La3YO6 [Pm, no. 6] by SevenNet-l3i5+D3(BJ) (machine-learned potential) => atomic volume 16 A^3/atom
Li2Pd4ZnSn [R-3m, no. 166], neutral Sn-on-Zn antisite, 32-atom supercell, elemental reference states by SevenNet-0 (machine-learned potential) => formation enthalpy -0.3 eV
CaPt3O4 [Pm-3n, no. 223], neutral vacant O site, 32-atom supercell, elemental reference states by DFT-PBEsol (remark: doubtful: it includes the strain energy of another functional's geometry) => formation enthalpy 3.1 eV
body-centered tetragonal indium, (100) surface, thickness t = 16.8 Å by r2SCAN+SOC (remark: doubtful: it includes the strain energy of another functional's geometry) => surface energy 0.4 J/m^2 [observed: In (I4/mmm): mean surface energy = 0.63 J/m² (generally measured just below melting point)]
CsKTe3 [Cmc2_1, no. 36] by PW91 => electron effective mass m* 0.66 m0
LaSbTe [P4/nmm], (001) surface, 9.4 Å film by DFT-PBEsol (remark: doubtful) => electronic DOS in a window of about ±0.2 eV centered on the Fermi energy 0.148 states/eV per atom
HfNbC2 [R-3m], B substituting for C, 1 in 14 by DFT-PBEsol => electronic DOS in a window of about ±0.4 eV centered on the Fermi energy 0.302 states/eV per atom
Ga2GeSiO7 [Cm, no. 8], (010) surface, thickness t = 8.2 Å by MACE-MPA-0 (machine-learned potential) => surface energy 1.2 J/m^2
H2NiO2 [P-3m1], sheet, 3 layers by DFT (LDA) => electron affinity (EA) 1.2 eV
CeNi2B2C [I4/mmm] by DFT-PBEsol => atomic volume 11 A^3/atom
ScAlN2 [P4/mmm, no. 123] by DFT-PBEsol => B0 227 GPa
orthorhombic magnesium germanium nitride [Pna2_1, no. 33], (010) surface, thickness t = 10.0 Å by MACE-MPA-0 (machine-learned potential) => surface energy 1.8 J/m^2